DFT-HSE06 gives the Ge-O pair (Ge(Si)–O(C)) in 4H-SiC [P63mc, No. 186] (4H polytype, charge +1, spin 1/2, on the hexagonal site of C and the quasi-cubic site of Si, about Cs symmetry, nucleus: O with 3 Si at 1.83 to 1.85 Å, part of the defect, 2.56 Å from the atom with the most spin) an integrated p spin density inside the atomic PAW sphere of 0.056 electrons.
transition-state theory on HSE06//r²SCAN+rVV10 with r²SCAN+rVV10's prefactor gives an individual S atom on an uncovered GaN(10-10) substrate (remark: the same calculation in r2SCAN+rVV10 missed its lab check on barriers; assumes that the spin changes freely along the path) a per-path rate constant for hopping in the lowest-barrier direction at 25 °C of 3.7e-13 s⁻¹, a per-path rate constant for hopping in the lowest-barrier direction at 100 °C of 5.3e-08 s⁻¹, a per-path rate constant for hopping in the lowest-barrier direction at 250 °C of 0.041 s⁻¹ and a per-path rate constant for hopping in the lowest-barrier direction at 400 °C of 75 s⁻¹.
ωB97M-V//r²SCAN+rVV10 predicts that the reaction O-H* + (O)2Al(OiPr)* → (O)3Al* + iPrOH (later ligand exchange; following O-H* + AlMe2(OiPr) → O-AlMe(OiPr)* + CH4 and then O-H* + O-AlMe(OiPr)* → (O)2Al(OiPr)* + CH4; the grafted Al is bonded to two O and one OH of the surface) on hydroxylated α-Al2O3(0001), with 15.3 bridging OH per nm² (1.37 nm² cell) (remark: not checked against measurements) has a reaction energy ΔE_r to the isolated products of 1.89 eV, a reaction energy ΔE before by-product desorption, products adsorbed of 0.40 eV and a desorption energy of the gaseous product of 1.49 eV.
HSE06 ΔSCF gives an N atom (bonded to 2 Si at 1.63 to 1.65 Å with an angle of 133°; 2.9 Å from the defect's centre; 0.3 Å into the amorphous Si3N4 from the interface) at interstitial H (charge +1; 2.2 Å into the Si from the interface) in a stack of Si3N4 on (001) silicon (remark: atoms' shifts narrowly missed their lab check; one small model of the interface) a N 1s XPS peak shift toward higher binding energy from the average position inside the amorphous Si3N4 before the defect is introduced of -1.47 eV.